Calculated properties

With ωB97M-V//PBE0-D3(BJ), we obtain for the gas-phase reaction SiH2(NEt2)2 + H2O → SiH2(NEt2)(OH) + HNEt2 (remark: not checked against measurements; the barrier from the reactants' complex may be much higher) an enthalpy of activation at 298 K (one step, relative to separated reactants) of 60.1 kJ/mol, a ΔG‡ (298 K, 1 bar), one step, relative to separated reactants of 113 kJ/mol, a ΔG‡ (500 K, 1 bar), one step, relative to separated reactants of 147 kJ/mol and a ΔG‡ (700 K, 1 bar), one step, relative to separated reactants of 181 kJ/mol. Calculations on the gas-phase reaction CoCp(CO)2 + Si(NH2)4 → Co(NHSi(NH2)3)(CO)2 + CpH (second reactant: a molecular model of an amino group; surface modeled: silicon nitride) with r2SCAN-D4//ωB97X-D3(BJ) (remark: not checked against measurements; the saddle lies below the separated products; another of the model's groups binds in the highest saddle, which may lie too low) yield an activation enthalpy ΔH‡ at 298 K for the singlet pathway from isolated reactants of 120.5 kJ/mol. With r2SCAN-D4//ωB97X-D3(BJ), we obtain for the gas-phase abstraction Al(CH3CH(CH3)O)(CH3)2 + OH → Al(CH3CH(CH2)O)(CH3)2 + H2O (remark: the same calculation in ωB97M-V missed its lab check on activation energies; the saddle lies below the separated products) an enthalpy barrier at 298 K with respect to the free reactants on the doublet potential energy surface of -130.9 kJ/mol. With PBE0-D3(BJ), we obtain for the gas-phase reaction ZrCp(NMe2)3 + H2O → Zr(NMe2)3(OH) + CpH (remark: not checked against measurements; the barrier from the reactants' complex may be much higher) an enthalpy of activation at 298 K (one step, relative to separated reactants) of 69.8 kJ/mol and a ΔS‡ (298 K, 1 bar), one step, relative to separated reactants of -151 J/(mol K). Calculations on the gas-phase reaction Si(CH3)3(OCH3) + SiH3OH → Si(CH3)3(OSiH3) + CH3OH (second reactant: a molecular model of a lone silanol, in its smallest model; surface modeled: silica) with PW6B95-D3(BJ)//ωB97X-D3(BJ) (remark: not checked against measurements) yield an activation enthalpy ΔH‡ at 298 K for the singlet pathway from isolated reactants of 100.0 kJ/mol. With PBE0-D3(BJ)//ωB97M-V, we obtain for the gas-phase reaction Y(MeCp)3 + HF → Y(MeCp)2F + MeCpH (remark: not checked against measurements; the reactants first form a complex; the barrier from the reactants' complex may be much higher) an enthalpy of activation at 298 K (one step, relative to separated reactants) of -37.6 kJ/mol. With CCSD(T)//ωB97X-D3(BJ), we obtain for the gas-phase abstraction reaction of MoOCl3 with CH3 to give MoOCl2 and CH3Cl (remark: the same calculation in ωB97M-V missed its lab check on activation energies; its basis overbinds saddles with such heavy atoms, so the barrier is probably too low) a Δ‡H at 298 K (triplet PES, referenced to separated reactants) of 36.3 kJ/mol. With ωB97M-V//ωB97X-D3(BJ), we obtain for the vapor-phase ligand metathesis of WF6 with SiCl4 giving WClF5 and SiCl3F (remark: not checked against measurements) an activation enthalpy ΔH‡ at 298 K for the singlet pathway from isolated reactants of 134.3 kJ/mol. With ωB97M(2)//PBE0-D3(BJ), we obtain for the gas-phase reaction WEt6 + NH3 → WEt5(NH2) + C2H6 (remark: not checked against measurements; the barrier from the reactants' complex may be much higher) an enthalpy of activation at 298 K (one step, relative to separated reactants) of 75.2 kJ/mol. With PBE0-D3(BJ)//ωB97X-D3(BJ), we obtain for the gas-phase oxidative-addition pathway from RhCl(CO)2 + CH3CH2I to Rh(C2H5)ClI(CO)2 (remark: the same calculation in ωB97M-V missed its lab check on activation energies; backside and radical paths weren't searched) an activation enthalpy ΔH‡ at 298 K for the singlet pathway from isolated reactants of 3.6 kJ/mol. With r2SCAN-D4//ωB97X-D3(BJ), we obtain for Ta((CH3)3CN)(N(CH3)2)3 + NH3 → Ta((CH3)3CNH)(N(CH3)2)3(NH2) (addition, gas phase) (remark: not checked against measurements) an activation enthalpy ΔH‡ at 298 K for the singlet pathway from isolated reactants of 41.4 kJ/mol. With CCSD(T)//PBE0-D3(BJ), we obtain for the gas-phase reaction GeH3(SMe) → GeH2 + MeSH (remark: not checked against measurements) a ΔH‡ (298 K), one step of 195.1 kJ/mol. Calculations on the gas-phase reaction WCl5 + Si(OH)(NH2)3 → W(OSi(NH2)3)Cl4 + HCl (second reactant: a molecular model of a silanol on nitride; surface modeled: silicon nitride) with PW6B95-D3(BJ)//ωB97X-D3(BJ) (remark: not checked against measurements; strong spin-orbit coupling is left out) yield an enthalpy barrier at 298 K with respect to the free reactants on the doublet potential energy surface of -26.1 kJ/mol. Calculations on the gas-phase reaction Sc(MeCp)3 + H2O → Sc(MeCp)2(OH) + MeCpH with PBE0-D3(BJ) (remark: not checked against measurements; the reactants first form a complex; the barrier from the reactants' complex may be much higher) yield an enthalpy of activation at 298 K (one step, relative to separated reactants) of -27.2 kJ/mol and a ΔS‡ (298 K, 1 bar), one step, relative to separated reactants of -147 J/(mol K). Calculations on the gas-phase reaction Ge(nPr)4 → GeH(nPr)3 + propene with r2SCAN-D4//PBE0-D3(BJ) (remark: not checked against measurements) yield a ΔH‡ (298 K), one step of 338.3 kJ/mol. Calculations on the gas-phase reaction Ir(Me-amd)(chd) + NH3 → Ir(NH2)(chd) + HMe-amd (Me-amd: N,N'-dimethylacetamidinato, chd: 1,3-cyclohexadiene) with PBE0-D3(BJ) (remark: not checked against measurements; the saddle lies below the separated products; the reactants first form a complex; the barrier from the reactants' complex may be much higher) yield an enthalpy of activation at 298 K (one step, relative to separated reactants) of -20.4 kJ/mol and a ΔS‡ (298 K, 1 bar), one step, relative to separated reactants of -174 J/(mol K). Calculations on the gas-phase protolysis ZrCl4 + H2O2 → Zr(OOH)Cl3 + HCl with PBE0-D3(BJ)//ωB97X-D3(BJ) (remark: the same calculation in ωB97M-V missed its lab check on activation energies; the saddle lies below the separated products) yield an activation enthalpy ΔH‡ at 298 K for the singlet pathway from isolated reactants of -2.1 kJ/mol. Calculations on the gas-phase abstraction Ru(C2H5)Cp(CO)2 + CH3 → Ru(C2H4)Cp(CO)2 + CH4 with ωB97M-V//ωB97X-D3(BJ) (remark: this method missed its lab check on activation energies) yield an enthalpy barrier at 298 K with respect to the free reactants on the doublet potential energy surface of 42.8 kJ/mol. With PBE0-D3(BJ), we obtain for the gas-phase reaction PH2(vinyl) → PH + C2H4 (remark: not checked against measurements; the saddle lies below the separated products; the products need a change of spin) a ΔH‡ (298 K), one step of 194.8 kJ/mol and a ΔS‡ (298 K, 1 bar), one step of 1 J/(mol K). Calculations on the gas-phase reaction GaH2(NEt2) → GaH2(NHEt) + C2H4 with CCSD(T)//ωB97M-V (remark: not checked against measurements) yield a ΔH‡ (298 K), one step of 299.8 kJ/mol. Calculations on the gas-phase reaction AlMe3 + NH3 → AlMe2(NH2) + CH4 with PBE0-D3(BJ) (remark: not checked against measurements; the barrier from the reactants' complex may be much higher) yield an enthalpy of activation at 298 K (one step, relative to separated reactants) of 3.7 kJ/mol and a ΔS‡ (298 K, 1 bar), one step, relative to separated reactants of -155 J/(mol K). Calculations on the gas-phase reaction MoOCl4 + Si(OCH3)(OSiH3)3 → MoO(OSi(OSiH3)3)Cl3 + CH3Cl (second reactant: a molecular model of a methoxy group; surface modeled: silica) with PBE0-D3(BJ)//ωB97X-D3(BJ) (remark: not checked against measurements) yield an activation enthalpy ΔH‡ at 298 K for the singlet pathway from isolated reactants of 184.7 kJ/mol. Calculations on the gas-phase ligand exchange Pt(MeCp)(CH3)3 + BH3 → PtH(MeCp)(CH3)2 + BH2CH3 with PW6B95-D3(BJ)//ωB97X-D3(BJ) (remark: not checked against measurements) yield an activation enthalpy ΔH‡ at 298 K for the singlet pathway from isolated reactants of 53.2 kJ/mol. With ωB97M(2)//PBE0-D3(BJ), we obtain for the gas-phase reaction AlH(CH3)2 → Al(CH2)(CH3) + H2 (remark: the same calculation in ωB97M-V missed its lab check on main-group barriers) an enthalpy of activation at 298 K for a single step of 295.9 kJ/mol. With r2SCAN-D4//ωB97X-D3(BJ), we obtain for the protonolysis reaction SiH3N(CH3)2(g) + HCl(g) → SiH3Cl(g) + HN(CH3)2(g) (remark: the same calculation in ωB97M-V missed its lab check on activation energies) an activation enthalpy ΔH‡ at 298 K for the singlet pathway from isolated reactants of -33.9 kJ/mol. Calculations on the gas-phase protolysis Si(CH3)3(N(CH3)2) + HCl → SiCl(CH3)2(N(CH3)2) + CH4 with r2SCAN-D4//ωB97X-D3(BJ) (remark: the same calculation in ωB97M-V missed its lab check on activation energies) yield an activation enthalpy ΔH‡ at 298 K for the singlet pathway from isolated reactants of 106.5 kJ/mol. Calculations on the gas-phase reaction MoOCl4 + HOSiH2OSiH2OH → MoO(OSiH2OSiH2OH)Cl3 + HCl (path: proton relay through the neighboring OH; second reactant: a molecular model of a pair of neighbouring silanols; surface modeled: silica) with ωB97M-V//ωB97X-D3(BJ) (remark: not checked against measurements; the direct proton transfer may be lower) yield an activation enthalpy ΔH‡ at 298 K for the singlet pathway from isolated reactants of -2.5 kJ/mol. Calculations on the gas-phase reaction TeH(NEt2) → Te + HNEt2 with ωB97M-V//PBE0-D3(BJ) (remark: not checked against measurements; the products need a change of spin) yield a ΔH‡ (298 K), one step of 137.5 kJ/mol, a ΔG‡ (298 K, 1 bar), one step of 139 kJ/mol, a ΔG‡ (500 K, 1 bar), one step of 140 kJ/mol and a ΔG‡ (700 K, 1 bar), one step of 142 kJ/mol. With PBE0-D3(BJ), we obtain for the gas-phase reaction Ba(OEt)2 → Ba(OH)(OEt) + C2H4 (remark: not checked against measurements) a ΔH‡ (298 K), one step of 246.6 kJ/mol and a ΔS‡ (298 K, 1 bar), one step of 7 J/(mol K). Calculations on the gas-phase reaction As(NEt2)3 → As(NHEt)(NEt2)2 + C2H4 with r2SCAN-D4//PBE0-D3(BJ) (remark: not checked against measurements) yield a ΔH‡ (298 K), one step of 251.1 kJ/mol. Calculations on the gas-phase reaction Si(NMe2)3(NEtMe) → SiH(NMe2)3 + MeN=CHMe with ωB97M-V//PBE0-D3(BJ) (remark: not checked against measurements) yield a ΔH‡ (298 K), one step of 312.1 kJ/mol, a ΔG‡ (298 K, 1 bar), one step of 316 kJ/mol, a ΔG‡ (500 K, 1 bar), one step of 318 kJ/mol and a ΔG‡ (700 K, 1 bar), one step of 320 kJ/mol. With CCSD(T)//PBE0-D3(BJ), we obtain for the gas-phase reaction SnCl3(NHEt) → SnHCl3 + HN=CHMe (remark: not checked against measurements) a ΔH‡ (298 K), one step of 232.1 kJ/mol.